When thallium iron oxide (TlFeO3) in Pnma is calculated with r²SCAN+U with the gap of HSE06, with independent particles, the film k at 193 nm is 1.40 and the thin-film refractive index (n) at λ = 193 nm is 1.63.